Computed values

cobalt in P6_3/mmc, #194, substrate-free layer, 0.79 nm thick, parallel to the (0001) plane, slab of 4 atomic layers, ordered H adlayer (9.6 atoms/nm²) on the top surface; PBEsol; separation of atomic planes 1 and 2 from the top after relaxation 1.933 Å; separation of atomic planes 2 and 3 from the top after relaxation 2.025 Å; separation of atomic planes 3 and 4 from the top after relaxation 1.921 Å
copper dialuminide in I4/mcm, #140, substrate-free layer, 3.11 nm thick, parallel to the (110) plane, ordered fluorine adsorption at 4.9 atoms/nm² on the upper face of a slab of 29 atomic planes, each side ending in Al initially 1.35 Å from the Al plane beneath; r2SCAN; separation of atomic planes 1 and 2 from the top after relaxation 1.452 Å; separation of atomic planes 2 and 3 from the top after relaxation 0.634 Å; separation of atomic planes 3 and 4 from the top after relaxation 0.826 Å
OsSi in Pm-3m, free-standing 2.29 nm thick (110) film, 11 atomic layers; r2SCAN; separation of atomic planes 1 and 2 from the top after relaxation 2.066 Å; separation of atomic planes 2 and 3 from the top after relaxation 2.077 Å; separation of atomic planes 3 and 4 from the top after relaxation 2.079 Å
nickel in Fm-3m, #225, substrate-free layer, 1.84 nm thick, parallel to the (110) plane, 15-layer slab; PBEsol; separation of atomic planes 1 and 2 from the top after relaxation 1.099 Å; separation of atomic planes 2 and 3 from the top after relaxation 1.260 Å; separation of atomic planes 3 and 4 from the top after relaxation 1.226 Å